Relaxed structures from a DFT study of the reaction O-H* + HfCp(NMe2)3 → O-Hf(C5H5)(NMe2)2* + HNMe2 (first ligand exchange) on amorphous HfO2 with 6.7 OH per nm²

They can include metastable forms, forms that only their symmetry keeps from distorting, and reference structures, such as a clean host or a free molecule. Many lattices were held, and may come from another functional. Learned potentials proposed many of the starting structures, and made any amorphous part.

A slab (11 C, 37 H, 29 Hf, 3 N and 63 O atoms), relaxed in r2SCAN+rVV10 with the first 49 atoms held:
143
Lattice="11.0452 0 0 -0.3012 10.8186 0 0 0 32.5" pbc="T T F"
H 3.936 6.808 6
O 4.147 7.473 6.655
H 0.503 1.544 7.021
H 2.618 3.776 7.005
O 1.034 0.885 7.479
O 1.971 3.436 7.627
H 6.892 8.544 7.691
O 1.544 9.102 7.869
O 9.528 8.735 8.066
Hf 3.057 7.979 8.209
H 4.377 10.627 8.22
O 2.018 6.307 8.3
O 4.565 9.685 8.312
O 6.901 8.257 8.61
Hf -0.088 9.996 8.559
O 10.165 4.413 8.75
Hf 2.333 1.742 8.914
O 4.261 1.958 8.916
Hf 1.026 4.792 8.981
H 6.879 6.044 8.958
O 9.872 0.572 9.287
O 6.962 5.309 9.578
O 7.571 2.533 9.751
Hf 8.725 8.243 9.782
O 1.72 0.124 9.932
Hf 5.617 9.168 10.042
O 1.548 3.061 10.13
Hf 8.717 4.309 10.109
O 3.958 7.954 10.117
Hf 5.618 2.347 10.356
O 9.403 6.454 10.389
O 10.53 9.066 10.431
O 5.564 0.263 10.567
Hf 8.797 1.012 10.78
O 7.66 9.826 10.836
O 0.983 5.385 10.872
O 5.046 4.194 10.951
O 6.887 7.56 10.973
O 9.74 2.813 11.216
Hf 6.206 5.764 11.69
O 1.466 8.172 11.661
Hf 0.733 10.249 11.7
Hf -0.152 6.857 11.828
Hf 0.517 3.438 11.92
O 7.726 4.499 11.956
O 4.279 2.079 12.061
O 6.846 1.814 12.203
Hf 3.387 7.977 12.179
O 5.192 9.052 12.168
O 9.977 0.167 12.255
O 4.182 6.124 12.348
O 1 1.487 12.352
Hf 5.146 0.298 12.64
O 10.289 5.043 12.592
O 2.792 10.185 12.552
Hf 7.387 8.697 12.741
Hf 4.033 3.967 12.815
O 9.414 8.102 12.813
O 2.066 3.98 13.135
O 6.769 6.886 13.451
O 6.707 10.465 13.475
Hf 7.494 3.145 13.581
O 5.816 4.316 13.579
O 0.459 9.916 13.736
O 0.408 6.872 13.918
Hf 10.796 1.063 13.988
O -0.06 3.163 14.211
O 8.873 1.742 14.253
O 3.023 8.123 14.253
O 4.468 0.106 14.533
Hf 10.259 5.163 14.577
O 8.302 4.728 14.812
H 5.755 5.003 14.823
Hf 10.176 8.614 14.757
Hf 2.28 10.109 14.759
O 3.876 2.836 14.915
O 7.915 8.752 14.875
O 3.217 5.222 15.042
Hf 7.892 0.168 15.128
O 1.561 1.231 15.083
O 6.582 1.914 15.053
Hf 1.876 3.326 15.104
Hf 7.482 6.672 15.345
Hf 1.939 6.814 15.379
O 9.607 10.526 15.388
O 9.507 6.848 15.629
O 0.767 5.051 15.827
O 5.841 5.448 15.756
O 0.999 8.631 15.867
Hf 4.901 1.48 16.044
O 6.524 0.02 16.723
O 3.126 10.79 16.706
Hf 4.232 4.709 16.785
H 5.971 9.967 17.057
O 2.396 3.59 17.184
O 2.937 6.469 17.227
O 6.882 7.348 17.194
H 7.821 3.569 17.284
H 2.792 0.117 17.414
O 4.987 2.939 17.402
H 1.689 4.195 17.451
H 7.452 7.917 17.721
H 3.182 7.086 17.923
H 7.844 5.176 18.036
H 5.835 6.367 17.995
C 7.946 4.106 18.232
O 5.27 5.624 18.373
H 6.116 3.403 18.607
H 8.952 3.917 18.611
H 4.808 8.612 18.888
H 7.721 1.692 19.038
N 6.927 3.654 19.213
H 3.808 2.962 19.648
H 7.121 8.932 19.564
C 7.339 2.37 19.811
H 2.667 5.377 19.797
H 3.76 7.608 19.914
C 4.665 8.224 19.916
H 6.477 1.894 20.277
Hf 5.823 5.393 20.414
N 5.814 7.475 20.375
C 3.901 3.653 20.476
H 9.074 4.486 20.464
C 6.942 8.368 20.501
H 8.112 2.522 20.567
C 3.303 4.933 20.552
H 4.461 9.098 20.558
H 7.853 7.818 20.742
H 6.78 9.134 21.281
C 8.909 4.986 21.415
N 7.55 5.451 21.547
H 9.626 5.822 21.474
C 4.663 3.464 21.653
C 3.716 5.544 21.759
H 5.248 2.592 21.91
H 3.439 6.53 22.105
H 9.185 4.282 22.22
C 4.553 4.627 22.444
C 7.421 6.152 22.816
H 6.444 6.632 22.917
H 8.176 6.95 22.907
H 5.027 4.79 23.4
H 7.565 5.472 23.673

A slab (11 C, 37 H, 29 Hf, 3 N and 63 O atoms), relaxed in r2SCAN+rVV10 with the first 49 atoms held:
143
Lattice="11.0452 0 0 -0.3012 10.8186 0 0 0 32.5" pbc="T T F"
H 3.936 6.808 6
O 4.147 7.473 6.655
H 0.503 1.544 7.021
H 2.618 3.776 7.005
O 1.034 0.885 7.479
O 1.971 3.436 7.627
H 6.892 8.544 7.691
O 1.544 9.102 7.869
O 9.528 8.735 8.066
Hf 3.057 7.979 8.209
H 4.377 10.627 8.22
O 2.018 6.307 8.3
O 4.565 9.685 8.312
O 6.901 8.257 8.61
Hf -0.088 9.996 8.559
O 10.165 4.413 8.75
Hf 2.333 1.742 8.914
O 4.261 1.958 8.916
Hf 1.026 4.792 8.981
H 6.879 6.044 8.958
O 9.872 0.572 9.287
O 6.962 5.309 9.578
O 7.571 2.533 9.751
Hf 8.725 8.243 9.782
O 1.72 0.124 9.932
Hf 5.617 9.168 10.042
O 1.548 3.061 10.13
Hf 8.717 4.309 10.109
O 3.958 7.954 10.117
Hf 5.618 2.347 10.356
O 9.403 6.454 10.389
O 10.53 9.066 10.431
O 5.564 0.263 10.567
Hf 8.797 1.012 10.78
O 7.66 9.826 10.836
O 0.983 5.385 10.872
O 5.046 4.194 10.951
O 6.887 7.56 10.973
O 9.74 2.813 11.216
Hf 6.206 5.764 11.69
O 1.466 8.172 11.661
Hf 0.733 10.249 11.7
Hf -0.152 6.857 11.828
Hf 0.517 3.438 11.92
O 7.726 4.499 11.956
O 4.279 2.079 12.061
O 6.846 1.814 12.203
Hf 3.387 7.977 12.179
O 5.192 9.052 12.168
O 9.958 0.165 12.264
O 0.979 1.477 12.339
O 4.171 6.111 12.327
O 2.798 10.178 12.549
Hf 5.15 0.3 12.632
O 10.3 5.034 12.588
Hf 7.38 8.693 12.741
Hf 4.019 4.007 12.766
O 9.406 8.087 12.79
O 2.082 3.862 13.165
O 6.729 6.883 13.461
O 6.689 10.459 13.476
Hf 7.482 3.127 13.606
O 5.774 4.239 13.601
O 0.455 9.906 13.727
O 0.392 6.873 13.913
Hf 10.797 1.065 13.99
O -0.07 3.16 14.248
O 3.019 8.114 14.236
O 8.866 1.733 14.277
O 4.435 0.154 14.531
Hf 10.236 5.157 14.572
Hf 10.163 8.59 14.743
O 8.288 4.705 14.787
O 7.936 8.756 14.83
Hf 2.255 10.089 14.757
H 5.792 4.879 14.897
O 3.195 5.184 15
Hf 7.911 0.124 15.13
O 1.574 1.225 15.072
O 6.568 1.859 15.087
Hf 1.863 3.347 15.183
O 3.894 2.855 15.313
Hf 7.422 6.692 15.373
Hf 1.943 6.802 15.376
O 9.626 10.509 15.372
O 9.468 6.838 15.624
O 0.752 5.07 15.826
O 5.88 5.324 15.817
O 0.994 8.62 15.856
Hf 4.934 1.333 16.095
O 3.128 10.675 16.708
O 6.267 10.709 16.721
H 8.853 2.756 16.826
Hf 4.211 4.669 16.8
O 6.691 7.613 16.993
H 6.17 9.782 17.016
O 3.064 6.511 17.116
H 0.477 0.644 17.299
O 2.381 3.617 17.253
H 8.983 5.358 17.405
H 2.54 10.702 17.47
O 5.116 2.824 17.596
H 6.115 7.087 17.573
H 9.836 0.784 17.795
C 8.556 3.206 17.766
H 1.704 4.097 17.765
H 3.305 6.979 17.92
C 8.606 4.583 18.057
C 10.854 0.687 18.172
H 5.865 2.896 18.201
H 10.402 6.464 18.232
O 4.946 5.533 18.48
H 1.049 6.874 18.463
H 10.625 10.533 18.686
H 2.248 1.624 18.755
C 8.045 2.536 18.91
H 7.902 1.468 19.014
H 5.653 5.121 18.987
C 0.16 6.47 18.967
N 0.152 1.778 19.059
C 8.127 4.782 19.376
N 0.42 5.149 19.519
C 1.503 1.58 19.564
Hf 10.253 3.478 19.678
H 2.518 5.439 19.797
H -0.105 7.186 19.763
C 7.765 3.515 19.902
H 8.061 5.734 19.887
H 1.589 0.607 20.075
H 1.778 2.351 20.291
C 1.603 5.23 20.373
H 7.378 3.321 20.893
H 1.76 4.303 20.929
H 1.492 6.038 21.116
H 10.61 1.094 21.702
N 10.374 3.175 21.69
H 10.106 5.231 22.043
C 10.402 1.912 22.395
C 10.112 4.28 22.588
H 9.443 1.697 22.897
H 9.141 4.178 23.104
H 0.133 1.909 23.176
H 10.885 4.355 23.37

A slab (11 C, 37 H, 29 Hf, 3 N and 63 O atoms), relaxed in r2SCAN+rVV10 with the first 49 atoms held:
143
Lattice="11.0452 0 0 -0.3012 10.8186 0 0 0 32.5" pbc="T T F"
H 3.936 6.808 6
O 4.147 7.473 6.655
H 0.503 1.544 7.021
H 2.618 3.776 7.005
O 1.034 0.885 7.479
O 1.971 3.436 7.627
H 6.892 8.544 7.691
O 1.544 9.102 7.869
O 9.528 8.735 8.066
Hf 3.057 7.979 8.209
H 4.377 10.627 8.22
O 2.018 6.307 8.3
O 4.565 9.685 8.312
O 6.901 8.257 8.61
Hf -0.088 9.996 8.559
O 10.165 4.413 8.75
Hf 2.333 1.742 8.914
O 4.261 1.958 8.916
Hf 1.026 4.792 8.981
H 6.879 6.044 8.958
O 9.872 0.572 9.287
O 6.962 5.309 9.578
O 7.571 2.533 9.751
Hf 8.725 8.243 9.782
O 1.72 0.124 9.932
Hf 5.617 9.168 10.042
O 1.548 3.061 10.13
Hf 8.717 4.309 10.109
O 3.958 7.954 10.117
Hf 5.618 2.347 10.356
O 9.403 6.454 10.389
O 10.53 9.066 10.431
O 5.564 0.263 10.567
Hf 8.797 1.012 10.78
O 7.66 9.826 10.836
O 0.983 5.385 10.872
O 5.046 4.194 10.951
O 6.887 7.56 10.973
O 9.74 2.813 11.216
Hf 6.206 5.764 11.69
O 1.466 8.172 11.661
Hf 0.733 10.249 11.7
Hf -0.152 6.857 11.828
Hf 0.517 3.438 11.92
O 7.726 4.499 11.956
O 4.279 2.079 12.061
O 6.846 1.814 12.203
Hf 3.387 7.977 12.179
O 5.192 9.052 12.168
O 9.966 0.16 12.256
O 0.985 1.477 12.343
O 4.174 6.11 12.328
O 2.793 10.169 12.544
Hf 5.163 0.303 12.629
O 10.297 5.034 12.587
Hf 7.38 8.697 12.748
Hf 4.025 4.004 12.772
O 9.404 8.086 12.793
O 2.084 3.871 13.158
O 6.73 6.886 13.466
O 6.689 10.459 13.499
Hf 7.484 3.127 13.61
O 5.779 4.244 13.608
O 0.449 9.903 13.728
O 0.39 6.874 13.912
Hf 10.794 1.059 13.986
O 8.863 1.721 14.247
O -0.075 3.155 14.238
O 3.02 8.111 14.238
O 4.411 0.183 14.505
Hf 10.236 5.163 14.57
Hf 10.161 8.591 14.749
Hf 2.254 10.082 14.745
O 8.287 4.703 14.801
O 7.942 8.759 14.843
H 5.798 4.87 14.921
O 3.203 5.188 15.003
O 1.562 1.22 15.086
O 6.572 1.863 15.102
Hf 7.916 0.137 15.155
Hf 1.862 3.331 15.165
O 3.894 2.855 15.288
Hf 7.427 6.687 15.375
Hf 1.94 6.797 15.371
O 9.635 10.515 15.393
O 9.469 6.834 15.624
O 0.758 5.054 15.807
O 5.883 5.311 15.843
O 0.991 8.611 15.858
Hf 4.928 1.319 16.084
H 9.73 3.048 16.572
O 3.156 10.618 16.677
O 6.206 10.668 16.68
Hf 4.19 4.652 16.793
O 6.706 7.587 17.013
H 6.103 9.741 16.967
O 3.028 6.491 17.127
O 2.373 3.564 17.239
C 9.18 2.763 17.459
H 2.607 10.571 17.466
O 5.106 2.808 17.589
H 6.119 7.07 17.588
H 9.689 0.6 17.661
H 1.672 3.983 17.773
H 0.952 1.207 17.905
C 9.139 1.463 18.018
H 3.238 6.94 17.95
H 5.931 2.88 18.09
H 8.17 4.66 18.072
H 10.092 5.791 18.055
C 8.361 3.609 18.246
H 0.674 6.429 18.255
O 4.891 5.504 18.504
C -0.149 5.922 18.778
C 1.351 0.86 18.863
H 2.429 1.098 18.852
H 0.932 10.579 18.898
C 8.287 1.502 19.149
H 5.46 5.022 19.109
C 7.803 2.824 19.29
N 0.288 4.652 19.335
H 2.324 5.256 19.536
H 10.545 6.609 19.567
H 8.05 0.662 19.788
Hf 10.307 2.92 19.761
N 0.715 1.508 19.99
H 7.167 3.182 20.091
C 1.497 4.849 20.137
H 1.837 3.904 20.569
H 1.318 5.557 20.963
C 1.32 1.078 21.234
H 2.4 1.301 21.251
H 0.915 10.808 21.38
N 9.808 3.3 21.692
H 10.206 5.357 21.776
H 9.24 1.286 21.932
H 0.859 1.584 22.085
C 9.749 4.57 22.38
C 9.169 2.248 22.453
H 8.1 2.454 22.639
H 8.709 4.869 22.596
H 10.279 4.529 23.345
H 9.651 2.115 23.435

A slab (11 C, 37 H, 29 Hf, 3 N and 63 O atoms), relaxed in r2SCAN+rVV10 with the first 49 atoms held:
143
Lattice="11.0452 0 0 -0.3012 10.8186 0 0 0 32.5" pbc="T T F"
H 3.936 6.808 6
O 4.146 7.474 6.655
H 0.503 1.544 7.021
H 2.618 3.776 7.006
O 1.034 0.885 7.479
O 1.971 3.436 7.627
H 6.892 8.544 7.691
O 1.544 9.102 7.87
O 9.528 8.735 8.066
Hf 3.057 7.979 8.209
H 4.377 10.627 8.22
O 2.018 6.307 8.3
O 4.565 9.685 8.312
O 6.901 8.256 8.61
Hf -0.088 9.996 8.558
O 10.165 4.413 8.75
Hf 2.333 1.742 8.914
O 4.261 1.958 8.916
Hf 1.026 4.792 8.981
H 6.879 6.044 8.958
O 9.872 0.572 9.287
O 6.962 5.309 9.578
O 7.57 2.533 9.751
Hf 8.725 8.243 9.782
O 1.72 0.124 9.932
Hf 5.617 9.168 10.042
O 1.548 3.061 10.13
Hf 8.717 4.309 10.109
O 3.958 7.954 10.117
Hf 5.618 2.347 10.356
O 9.403 6.454 10.39
O 10.53 9.066 10.431
O 5.564 0.263 10.567
Hf 8.797 1.012 10.78
O 7.66 9.826 10.836
O 0.983 5.385 10.872
O 5.046 4.194 10.951
O 6.887 7.56 10.973
O 9.74 2.813 11.216
Hf 6.206 5.764 11.69
O 1.466 8.172 11.661
Hf 0.732 10.249 11.7
Hf -0.152 6.857 11.828
Hf 0.517 3.438 11.92
O 7.726 4.499 11.956
O 4.279 2.08 12.061
O 6.846 1.814 12.203
Hf 3.387 7.977 12.179
O 5.192 9.052 12.168
O 9.968 0.161 12.257
O 0.986 1.48 12.342
O 4.175 6.112 12.33
O 2.794 10.175 12.546
Hf 5.153 0.299 12.63
O 10.302 5.038 12.599
Hf 7.386 8.705 12.736
Hf 4.032 3.998 12.784
O 9.41 8.087 12.79
O 2.085 3.898 13.156
O 6.729 6.896 13.457
O 6.695 10.466 13.478
Hf 7.494 3.133 13.594
O 5.792 4.263 13.603
O 0.452 9.905 13.73
O 0.386 6.873 13.927
Hf 10.798 1.064 13.992
O 8.87 1.731 14.237
O -0.064 3.16 14.232
O 3.019 8.112 14.241
O 4.438 0.132 14.523
Hf 10.235 5.155 14.587
Hf 10.163 8.594 14.75
O 8.281 4.727 14.767
O 7.952 8.77 14.822
Hf 2.254 10.084 14.755
H 5.825 4.86 14.92
O 3.221 5.206 15.022
Hf 7.92 0.143 15.13
O 1.577 1.226 15.069
O 6.584 1.878 15.094
Hf 1.871 3.328 15.15
O 3.907 2.855 15.206
Hf 7.418 6.71 15.351
Hf 1.94 6.8 15.379
O 9.633 10.521 15.39
O 9.458 6.842 15.641
O 0.767 5.055 15.824
O 5.914 5.297 15.848
O 0.999 8.621 15.86
Hf 4.923 1.346 16.061
O 3.108 10.71 16.705
O 6.211 10.666 16.662
Hf 4.211 4.673 16.806
O 6.58 7.687 16.897
H 6.1 9.72 16.896
H 7.632 3.766 16.966
O 2.382 3.57 17.232
O 2.957 6.449 17.18
H 2.775 0.002 17.421
H 6 7.165 17.476
O 5.07 2.819 17.552
C 8.437 3.379 17.578
H 1.69 4.143 17.587
H 7.907 1.215 17.758
C 8.596 2.023 17.971
H 9.691 5.174 18.012
H 3.188 6.924 17.983
C 9.511 4.115 18.132
H 5.544 2.768 18.428
O 4.948 5.554 18.472
H 8.005 6.34 18.659
C 9.764 1.927 18.767
C 10.325 3.221 18.869
H 5.696 5.21 18.98
H 10.146 1.026 19.226
H 5.165 0.625 19.397
H 0.172 3.489 19.42
H 6.911 0.481 19.653
C 7.806 6.472 19.722
H 6.922 7.121 19.801
C 6.001 0.946 20.042
Hf 8.028 3.239 20.03
N 6.116 2.4 20.087
H 4.017 2.695 20.108
H 8.655 7.014 20.169
N 7.579 5.202 20.387
C 4.915 2.968 20.685
H 4.967 4.058 20.71
H 5.816 0.53 21.044
H 10.911 2.321 21.295
N 8.851 2.434 21.731
H 4.766 2.601 21.714
C 7.155 5.443 21.762
H 6.214 6.012 21.79
C 10.21 2.095 22.098
H 10.304 1.024 22.341
H 6.983 4.506 22.303
H 7.911 6.014 22.324
H 6.916 2.282 22.577
C 7.964 2.103 22.835
H 10.535 2.653 22.991
H 8.054 1.04 23.111
H 8.196 2.692 23.737

A slab (9 C, 30 H, 29 Hf, 2 N and 63 O atoms), relaxed in r2SCAN+rVV10 with the first 49 atoms held:
133
Lattice="11.0452 0 0 -0.3012 10.8186 0 0 0 32.5" pbc="T T F"
H 3.936 6.808 6
O 4.147 7.473 6.655
H 0.503 1.544 7.021
H 2.618 3.776 7.005
O 1.034 0.885 7.479
O 1.971 3.436 7.627
H 6.892 8.544 7.691
O 1.544 9.102 7.869
O 9.528 8.735 8.066
Hf 3.057 7.979 8.209
H 4.377 10.627 8.22
O 2.018 6.307 8.3
O 4.565 9.685 8.312
O 6.901 8.257 8.61
Hf -0.088 9.996 8.559
O 10.165 4.413 8.75
Hf 2.333 1.742 8.914
O 4.261 1.958 8.916
Hf 1.026 4.792 8.981
H 6.879 6.044 8.958
O 9.872 0.572 9.287
O 6.962 5.309 9.578
O 7.571 2.533 9.751
Hf 8.725 8.243 9.782
O 1.72 0.124 9.932
Hf 5.617 9.168 10.042
O 1.548 3.061 10.13
Hf 8.717 4.309 10.109
O 3.958 7.954 10.117
Hf 5.618 2.347 10.356
O 9.403 6.454 10.389
O 10.53 9.066 10.431
O 5.564 0.263 10.567
Hf 8.797 1.012 10.78
O 7.66 9.826 10.836
O 0.983 5.385 10.872
O 5.046 4.194 10.951
O 6.887 7.56 10.973
O 9.74 2.813 11.216
Hf 6.206 5.764 11.69
O 1.466 8.172 11.661
Hf 0.733 10.249 11.7
Hf -0.152 6.857 11.828
Hf 0.517 3.438 11.92
O 7.726 4.499 11.956
O 4.279 2.079 12.061
O 6.846 1.814 12.203
Hf 3.387 7.977 12.179
O 5.192 9.052 12.168
O 9.975 0.169 12.254
O 0.995 1.481 12.338
O 4.176 6.116 12.328
Hf 5.174 0.303 12.628
O 10.282 5.035 12.575
O 2.795 10.176 12.556
Hf 4.025 4 12.764
O 9.402 8.113 12.786
Hf 7.371 8.654 12.77
O 2.084 3.893 13.15
O 6.772 6.85 13.5
O 6.704 10.445 13.481
Hf 7.485 3.147 13.603
O 5.775 4.254 13.596
O 0.454 9.916 13.724
O 0.404 6.866 13.881
Hf 10.793 1.068 13.977
O 8.864 1.739 14.245
O -0.069 3.157 14.205
O 3.035 8.118 14.251
O 4.447 0.136 14.525
Hf 10.207 5.151 14.556
Hf 10.153 8.617 14.724
Hf 2.255 10.093 14.742
O 8.269 4.702 14.81
H 5.783 4.906 14.881
O 7.927 8.757 14.9
O 3.186 5.207 15.001
Hf 7.911 0.151 15.125
O 1.572 1.229 15.066
O 6.568 1.879 15.078
Hf 1.851 3.333 15.139
O 3.889 2.861 15.243
Hf 1.903 6.804 15.341
O 9.624 10.532 15.382
Hf 7.431 6.698 15.517
O 9.489 6.853 15.521
O 0.732 5.051 15.805
O 5.848 5.328 15.816
O 0.979 8.62 15.841
Hf 4.925 1.349 16.062
H 5.213 7.806 16.53
O 3.118 10.691 16.7
O 6.233 10.722 16.687
Hf 4.166 4.678 16.775
O 6.127 7.787 16.849
H 6.098 9.776 16.91
O 2.943 6.501 17.13
O 2.343 3.586 17.223
H 9.531 4.815 17.338
H 2.49 10.811 17.42
H 7.897 4.14 17.534
O 5.048 2.825 17.562
H 1.659 4.152 17.603
N 8.005 6.235 17.734
H 9.953 7.105 17.834
C 8.588 4.904 17.903
H 3.059 6.921 17.986
H 8.62 8.25 18.043
C 8.953 7.227 18.27
H 5.567 2.935 18.365
H 4.208 9.213 18.408
O 4.906 5.48 18.452
H 8.817 4.696 18.956
Hf 6.23 6.727 18.998
H 6.726 9.957 18.963
C 4.794 8.883 19.259
H 9.065 7.139 19.364
C 6.126 9.268 19.542
H 5.599 3.849 19.982
H 7.309 3.312 20.087
C 4.371 8 20.281
N 6.935 5.393 20.435
H 3.406 7.515 20.354
C 6.548 3.999 20.503
C 6.523 8.622 20.733
C 5.439 7.834 21.189
H 7.48 8.739 21.224
H 8.84 5.066 21.32
H 6.393 3.687 21.548
C 7.919 5.66 21.46
H 8.218 6.711 21.474
H 5.438 7.198 22.061
H 7.537 5.409 22.465

A slab (9 C, 30 H, 29 Hf, 2 N and 63 O atoms), relaxed in r2SCAN+rVV10 with the first 49 atoms held:
133
Lattice="11.0452 0 0 -0.3012 10.8186 0 0 0 32.5" pbc="T T F"
H 3.936 6.808 6
O 4.147 7.473 6.655
H 0.503 1.544 7.021
H 2.618 3.776 7.005
O 1.034 0.885 7.479
O 1.971 3.436 7.627
H 6.892 8.544 7.691
O 1.544 9.102 7.869
O 9.528 8.735 8.066
Hf 3.057 7.979 8.209
H 4.377 10.627 8.22
O 2.018 6.307 8.3
O 4.565 9.685 8.312
O 6.901 8.257 8.61
Hf -0.088 9.996 8.559
O 10.165 4.413 8.75
Hf 2.333 1.742 8.914
O 4.261 1.958 8.916
Hf 1.026 4.792 8.981
H 6.879 6.044 8.958
O 9.872 0.572 9.287
O 6.962 5.309 9.578
O 7.571 2.533 9.751
Hf 8.725 8.243 9.782
O 1.72 0.124 9.932
Hf 5.617 9.168 10.042
O 1.548 3.061 10.13
Hf 8.717 4.309 10.109
O 3.958 7.954 10.117
Hf 5.618 2.347 10.356
O 9.403 6.454 10.389
O 10.53 9.066 10.431
O 5.564 0.263 10.567
Hf 8.797 1.012 10.78
O 7.66 9.826 10.836
O 0.983 5.385 10.872
O 5.046 4.194 10.951
O 6.887 7.56 10.973
O 9.74 2.813 11.216
Hf 6.206 5.764 11.69
O 1.466 8.172 11.661
Hf 0.733 10.249 11.7
Hf -0.152 6.857 11.828
Hf 0.517 3.438 11.92
O 7.726 4.499 11.956
O 4.279 2.079 12.061
O 6.846 1.814 12.203
Hf 3.387 7.977 12.179
O 5.192 9.052 12.168
O 9.976 0.169 12.254
O 0.995 1.481 12.338
O 4.177 6.116 12.33
Hf 5.172 0.302 12.627
O 10.281 5.034 12.574
O 2.796 10.175 12.554
Hf 4.027 4 12.767
O 9.402 8.114 12.785
Hf 7.371 8.655 12.769
O 2.084 3.896 13.148
O 6.769 6.852 13.499
O 6.703 10.447 13.482
Hf 7.485 3.147 13.603
O 5.778 4.256 13.595
O 0.454 9.916 13.724
O 0.408 6.865 13.879
Hf 10.793 1.068 13.977
O 8.864 1.737 14.242
O -0.068 3.156 14.204
O 3.038 8.118 14.252
O 4.446 0.132 14.526
Hf 10.208 5.15 14.554
Hf 10.153 8.616 14.722
Hf 2.253 10.09 14.742
O 8.272 4.699 14.817
H 5.789 4.899 14.888
O 7.926 8.758 14.899
O 3.192 5.205 15.001
Hf 7.91 0.151 15.126
O 1.573 1.228 15.065
O 6.571 1.883 15.088
Hf 1.855 3.332 15.136
O 3.896 2.86 15.235
Hf 1.908 6.8 15.339
O 9.623 10.531 15.382
Hf 7.427 6.701 15.514
O 9.486 6.854 15.51
O 0.736 5.053 15.799
O 5.856 5.315 15.823
O 0.981 8.617 15.841
Hf 4.923 1.342 16.06
H 5.18 7.782 16.502
O 3.111 10.686 16.698
O 6.225 10.705 16.678
Hf 4.17 4.669 16.783
O 6.093 7.794 16.824
H 6.08 9.752 16.871
O 2.952 6.492 17.133
O 2.331 3.593 17.221
H 9.742 5.174 17.38
H 2.482 10.812 17.416
O 4.98 2.786 17.59
H 1.645 4.172 17.578
H 8.227 4.257 17.564
N 8.017 6.347 17.738
H 9.839 7.46 17.822
C 8.79 5.12 17.93
H 3.063 6.919 17.986
H 8.372 8.436 17.995
C 8.827 7.469 18.249
H 4.072 9.113 18.313
H 5.28 2.862 18.5
O 4.938 5.441 18.451
H 9.033 4.965 18.989
Hf 6.21 6.76 18.992
H 6.521 9.976 18.971
H 6.743 3.849 19.235
C 4.633 8.809 19.19
H 8.944 7.416 19.348
C 5.933 9.26 19.528
H 3.27 7.374 20.23
C 4.21 7.911 20.196
C 6.986 4.097 20.269
H 7.949 3.611 20.498
N 7.043 5.536 20.457
C 6.312 8.632 20.733
H 6.23 3.636 20.929
C 5.249 7.788 21.142
H 7.245 8.791 21.256
C 7.608 5.797 21.763
H 8.622 5.37 21.853
H 7.686 6.863 21.971
H 5.237 7.154 22.016
H 7.006 5.339 22.569

A slab (9 C, 30 H, 29 Hf, 2 N and 63 O atoms), relaxed in r2SCAN+rVV10 with the first 49 atoms held:
133
Lattice="11.0452 0 0 -0.3012 10.8186 0 0 0 32.5" pbc="T T F"
H 3.936 6.808 6
O 4.147 7.473 6.655
H 0.503 1.544 7.021
H 2.618 3.776 7.005
O 1.034 0.885 7.479
O 1.971 3.436 7.627
H 6.892 8.544 7.691
O 1.544 9.102 7.869
O 9.528 8.735 8.066
Hf 3.057 7.979 8.209
H 4.377 10.627 8.22
O 2.018 6.307 8.3
O 4.565 9.685 8.312
O 6.901 8.257 8.61
Hf -0.088 9.996 8.559
O 10.165 4.413 8.75
Hf 2.333 1.742 8.914
O 4.261 1.958 8.916
Hf 1.026 4.792 8.981
H 6.879 6.044 8.958
O 9.872 0.572 9.287
O 6.962 5.309 9.578
O 7.571 2.533 9.751
Hf 8.725 8.243 9.782
O 1.72 0.124 9.932
Hf 5.617 9.168 10.042
O 1.548 3.061 10.13
Hf 8.717 4.309 10.109
O 3.958 7.954 10.117
Hf 5.618 2.347 10.356
O 9.403 6.454 10.389
O 10.53 9.066 10.431
O 5.564 0.263 10.567
Hf 8.797 1.012 10.78
O 7.66 9.826 10.836
O 0.983 5.385 10.872
O 5.046 4.194 10.951
O 6.887 7.56 10.973
O 9.74 2.813 11.216
Hf 6.206 5.764 11.69
O 1.466 8.172 11.661
Hf 0.733 10.249 11.7
Hf -0.152 6.857 11.828
Hf 0.517 3.438 11.92
O 7.726 4.499 11.956
O 4.279 2.079 12.061
O 6.846 1.814 12.203
Hf 3.387 7.977 12.179
O 5.192 9.052 12.168
O 9.967 0.167 12.259
O 0.988 1.482 12.343
O 4.171 6.115 12.331
O 2.79 10.182 12.548
Hf 5.16 0.3 12.628
O 10.293 5.038 12.603
Hf 7.383 8.699 12.742
Hf 4.026 3.989 12.793
O 9.415 8.095 12.796
O 2.077 3.904 13.153
O 6.731 6.898 13.462
O 6.701 10.466 13.477
Hf 7.483 3.137 13.591
O 5.797 4.281 13.588
O 0.448 9.911 13.726
O 0.402 6.85 13.925
Hf 10.8 1.067 13.984
O 8.877 1.743 14.248
O -0.045 3.17 14.25
O 3.029 8.128 14.242
O 4.453 0.113 14.524
Hf 10.222 5.145 14.59
Hf 10.151 8.606 14.749
O 8.283 4.708 14.796
O 7.941 8.773 14.839
Hf 2.254 10.102 14.753
H 5.782 4.893 14.904
O 3.162 5.214 15.012
Hf 7.918 0.144 15.135
O 1.582 1.221 15.073
O 6.58 1.875 15.064
O 3.921 2.843 15.108
Hf 1.898 3.312 15.17
Hf 7.419 6.695 15.374
Hf 1.933 6.844 15.355
O 9.633 10.531 15.389
O 9.463 6.839 15.589
O 5.858 5.338 15.824
O 0.706 5.092 15.939
O 0.999 8.65 15.851
Hf 4.928 1.358 16.037
H 9.598 2.901 16.238
O 3.123 10.72 16.699
O 6.235 10.74 16.689
Hf 4.167 4.703 16.81
O 6.736 7.583 17.022
H 6.131 9.829 17.02
O 2.968 6.493 17.141
O 2.366 3.663 17.167
C 9.824 3.085 17.28
O 5.062 2.83 17.522
H 2.534 10.784 17.457
H 6.2 7.048 17.633
H 0.258 1.487 17.751
H 8.496 4.801 17.761
H 3.082 7.033 17.927
H 10.143 8.211 18.042
C 10.705 2.325 18.087
C 9.242 4.087 18.084
Hf 0.764 4.634 18.152
H 9.303 6.673 18.172
H 5.648 3.005 18.265
O 5.049 5.441 18.47
C 10.076 7.281 18.632
H 1.494 8.367 18.579
N 0.316 6.602 18.684
H 3.251 2.893 19.154
H 4.553 5.589 19.28
C 1.266 7.534 19.267
C 10.644 2.846 19.403
C 9.747 3.943 19.4
H 2.192 7.029 19.563
H 9.739 7.57 19.642
N 2.012 4.459 19.828
C 2.924 3.359 20.082
H 9.493 4.562 20.249
H 0.855 7.989 20.183
H 0.142 2.472 20.26
H 3.818 3.688 20.639
H 2.448 2.58 20.708
H 0.8 5.739 20.997
C 1.545 4.951 21.115
H 1.086 4.142 21.714
H 2.376 5.348 21.721
